Simulation summary

When monoclinic Ir2Ni2Rh [C2/m, no. 12] is calculated with r2SCAN, the unsigned on-site spin magnetic moment (Ni, w/ SOC) is 0.00 Bohr magnetons.

When WCoRu2 [P4/mmm] is calculated with r2SCAN, the average Bader volume of W is 13.3 Å^3, the average Bader volume of Co is 10.8 Å^3 and the average Bader volume of Ru is 14.5 Å^3.

When tetragonal Nb2TaTi [P4/mmm, no. 123] is calculated with r2SCAN, the abs(C_Q) for Ta is 171 MHz, the highest-frequency Ta NQR line is 36.6 MHz, the V_zz(Nb) is -0.29 ×10²¹ V/m², the EFG asymmetry (Nb) is 0.00, the abs(C_Q) for Nb is 2.21 MHz and the highest-frequency Nb NQR line is 0.368 MHz.

We ran r2SCAN on orthorhombic Cu4Ge4Sc2Y [Immm, no. 71] and found that its modulus of rigidity is 74.9 GPa, its E is 185 GPa, its Poisson coefficient is 0.23, its D_calc is 6.70 g cm⁻³, its hydrostatic bulk modulus is 115 GPa and its universal anisotropy index A^U is 0.09.